Computed values

formula, space group, case, theory, remark, result, observed
rhombohedral HfTe2, R-3m, -, r2SCAN+D3(BJ), -, volume 31.2 Å³/atom, -
OsP4, C2221, -, LAK, -, electron effective mass 0.36 m_e, -
hexagonal CrAu2, P6_3/mmc, -, DFT-LDA, not the ground state, density of states within about 0.2 eV of the Fermi level 1.096 states/eV per atom; largest spin moment on one atom 0.000 μB; spin polarisation near the Fermi level 29.80 %, -
antifluorite Mg2C, -, -, r2SCAN meta-GGA, -, volume 13.3 Å³/atom, -
Sr3AsClBr2, P4/mmm, -, GGA-PBEsol, -, calculated band gap 1.38 eV, -
RbNaPtH2, R3m, -, DFT-LDA, -, calculated smallest direct gap 1.927 eV, -
LaZrAs, P4/nmm, -, GGA-PBEsol, -, formation energy -1.02 eV/atom, -
NaFeS3, R-3, +2% biaxial strain in the (0001) plane, vdW-DF3-opt1, -, "energy relative to the unstrained cell 5.965 meV/atom; mean in-plane stress, positive in tension 2.479 GPa", -
tetragonal Ti6Zn2C, P4/mmm, -, PET-MAD-S 1.6 (machine-learned potential), -, formation energy -0.35 eV/atom, -
Pd4Se, P-421c, -2% biaxial strain in the (001) plane, SCAN+rVV10, -, calculated band gap 0.00 eV, "unstrained Pd4Se (P-421c): band gap = 0 eV (a metal, no gap)"
orthorhombic Mo2Pd5Ir, Amm2, strained +3.38% in shear between [100] and [001], r2SCAN meta-GGA, -, mean distance to the nearest neighbour 2.663 Å; shortest distance from Mo to its first shell of neighbours 2.636 Å; longest distance from Mo to its first shell of neighbours 2.813 Å, -
CdSiF6, R-3, -1% biaxial strain in the (10-10) plane, SevenNet-0 (machine-learned potential), without LO-TO splitting, highest zone-center phonon 678 cm-1, -
C54 TiGe2, Fddd, "biaxially strained by +1% in the (001) plane, cell otherwise fixed", r2SCAN+SOC, -, "density of states within about 0.2 eV of the Fermi level 0.336 states/eV per atom; energy relative to the unstrained cell 2.441 meV/atom; mean in-plane stress, positive in tension 2.456 GPa", -
CaAuAl4Ge2, R-3m, -, HSE06 hybrid DFT, -, calculated band gap 0.00 eV, -
V3CuN, Pm-3m, -, GGA-PBEsol, without LO-TO splitting, highest zone-center phonon 779 cm-1, -
tetragonal AuInSn2, P4/mmm, -, GGA-PBEsol, -, formation energy -0.07 eV/atom, -
orthorhombic BaMg2Cu2, Fmmm, -, MS0, -, density of states within about 0.4 eV of the Fermi level 0.542 states/eV per atom, -
SrCa2Se3, P-3m1, -, DFT-LDA, without LO-TO splitting, highest zone-center phonon 257 cm-1, -
tetragonal HgSnBi2, I-42d, -, r2SCAN meta-GGA, -, density of states within about 0.2 eV of the Fermi level 0.133 states/eV per atom, -
hexagonal WMoS4, P-6m2, -, rev-vdW-DF2, -, volume 18.0 Å³/atom, -
AlN, -, -2.25% equibiaxial strain in (11-20), GGA-PBEsol, -, calculated band gap 4.23 eV, "unstrained AlN (wurtzite, P63mc): band gap = 6.2 eV (300 K, direct)"
Cs2SrCdCl6, Fm-3m, -, LC-ωPBE, -, calculated smallest direct gap 11.27 eV, -
HfZr3Zn2In2, I4mm, -, r2SCAN+rVV10, -, formation energy -0.33 eV/atom, -
SrMgCd5, I-4m2, -, DFT-LDA, -, calculated band gap 0.00 eV, -
triclinic LaY5Mo2O12, P1, -, GGA-PBEsol, -, volume 14.1 Å³/atom, -
monoclinic Na2ScSbTe4, P2/m, -, MACE-MPA-0 (machine-learned potential), -, lowest optical phonon at the zone centre (negative if imaginary) 39.14 cm⁻¹, -
monoclinic HgZnSeS, Cc, -, DSH, -, calculated band gap 1.52 eV, -
layered perovskite Sr2TiO4, -, +0.5% equibiaxial strain in (110), rigid-ion Morse (force field), -, "energy relative to the unstrained cell 0.555 meV/atom; mean in-plane stress, positive in tension 1.274 GPa", -
VSn3, I4/mmm, -, PBEsol+SOC, -, calculated band gap 0.00 eV, -
WRu3C4, R3m, -, r2SCAN meta-GGA, -, volume 11.8 Å³/atom, -
Mg2Sc2Pt4B, I4/mmm, -, GGA-PBEsol, without LO-TO splitting, highest zone-center phonon 595 cm-1, -
hexagonal BCl3, P6_3/m, at 2 gigapascals, PET-OMat-S+D3(BJ) (machine-learned potential), without LO-TO splitting, highest zone-center phonon 924 cm-1, -